Relaxed structures from a DFT study of these cases:
- perovskite BaTiO3 with 1 Nd for Ba and 1 Al for Ti in 8 formula units; one quasi-random cell, stress-free
- perovskite NdAlO3; stress-free

They can include metastable forms, forms that only their symmetry keeps from distorting, and reference structures, such as a clean host or a free molecule. Many lattices were held, and may come from another functional. Learned potentials proposed many of the starting structures, and made any amorphous part.

A crystal, started in the perovskite structure (AlBa7NdTi7O24), loosely relaxed in PBEsol with the lattice free:
{"group": "Cm", "cell": {"a": 11.159, "b": 11.151, "c": 7.953, "beta": 90.01}, "sites": [["Al", "2a", 0.2512, 0, 0.749], ["Ba", "2a", 0.0036, 0, 0.4965], ["Ba", "2a", 0.0043, 0, 0.9972], ["Ba", "2a", 0.4988, 0, 0.4976], ["Ba", "4b", 0.2513, 0.2482, 0.9963], ["Ba", "4b", 0.2519, 0.2471, 0.4988], ["Nd", "2a", 0.4928, 0, 0.9699], ["O", "2a", 0.2406, 0.5, 0.0063], ["O", "2a", 0.2479, 0.5, 0.509], ["O", "2a", 0.2503, 0, 0.5001], ["O", "2a", 0.2588, 0, 0.0006], ["O", "4b", 0.1195, 0.3796, 0.7629], ["O", "4b", 0.1216, 0.376, 0.2523], ["O", "4b", 0.1235, 0.1265, 0.2478], ["O", "4b", 0.1253, 0.126, 0.7527], ["O", "4b", 0.3723, 0.3753, 0.2505], ["O", "4b", 0.3729, 0.3746, 0.7557], ["O", "4b", 0.3761, 0.123, 0.2479], ["O", "4b", 0.3787, 0.1196, 0.76], ["O", "4b", 0.4995, 0.2414, 0.0045], ["O", "4b", 0.4995, 0.249, 0.5061], ["Ti", "2a", 0.2526, 0.5, 0.7418], ["Ti", "2a", 0.2539, 0.5, 0.2391], ["Ti", "2a", 0.2554, 0, 0.2488], ["Ti", "4b", 0.0029, 0.2491, 0.7418], ["Ti", "4b", 0.0051, 0.2534, 0.24]]}

A crystal, started in the perovskite structure (AlBa7NdTi7O24), relaxed in PBEsol with the lattice free:
{"group": "R3m", "cell": {"a": 11.178, "c": 13.728}, "sites": [["Al", "3a", 0, 0, 0.2481], ["Ba", "3a", 0, 0, 0.498], ["Ba", "9b", 0.0026, 0.5013, 0.998], ["Ba", "9b", 0.1675, 0.3351, 0.8335], ["Nd", "3a", 0, 0, 0.0169], ["O", "9b", 0.0797, 0.1593, 0.1582], ["O", "9b", 0.0855, 0.171, 0.661], ["O", "9b", 0.1639, 0.0819, 0.8286], ["O", "9b", 0.168, 0.084, 0.3301], ["O", "18c", 0.0811, 0.4127, 0.1624], ["O", "18c", 0.0932, 0.4257, 0.6619], ["Ti", "3a", 0, 0, 0.7569], ["Ti", "9b", 0.1675, 0.335, 0.5873], ["Ti", "9b", 0.1692, 0.3384, 0.084]]}

A crystal, started in the perovskite structure (AlBa7NdTi7O24), relaxed in r2SCAN+rVV10 with the lattice free:
{"group": "R3m", "cell": {"a": 11.213, "c": 13.765}, "sites": [["Al", "3a", 0, 0, 0.2478], ["Ba", "3a", 0, 0, 0.4978], ["Ba", "9b", 0.0028, 0.5014, 0.9979], ["Ba", "9b", 0.1677, 0.3354, 0.8334], ["Nd", "3a", 0, 0, 0.0157], ["O", "9b", 0.0796, 0.1592, 0.1583], ["O", "9b", 0.0857, 0.1714, 0.6612], ["O", "9b", 0.1631, 0.0816, 0.8293], ["O", "9b", 0.1677, 0.0839, 0.3299], ["O", "18c", 0.0815, 0.4128, 0.1622], ["O", "18c", 0.0931, 0.4253, 0.6619], ["Ti", "3a", 0, 0, 0.7573], ["Ti", "9b", 0.1674, 0.3349, 0.5876], ["Ti", "9b", 0.1693, 0.3386, 0.0841]]}

A crystal, started in the perovskite structure (AlBa7NdTi7O24), relaxed in LDA with the lattice free:
{"group": "R3m", "cell": {"a": 11.075, "c": 13.587}, "sites": [["Al", "3a", 0, 0, 0.2478], ["Ba", "3a", 0, 0, 0.4974], ["Ba", "9b", 0.0026, 0.5013, 0.9976], ["Ba", "9b", 0.1675, 0.335, 0.8329], ["Nd", "3a", 0, 0, 0.0138], ["O", "9b", 0.0798, 0.1595, 0.1586], ["O", "9b", 0.085, 0.1699, 0.6622], ["O", "9b", 0.1637, 0.0819, 0.8303], ["O", "9b", 0.1679, 0.084, 0.3303], ["O", "18c", 0.0809, 0.4134, 0.1632], ["O", "18c", 0.0928, 0.4257, 0.6627], ["Ti", "3a", 0, 0, 0.755], ["Ti", "9b", 0.1669, 0.3339, 0.5852], ["Ti", "9b", 0.1682, 0.3364, 0.0825]]}
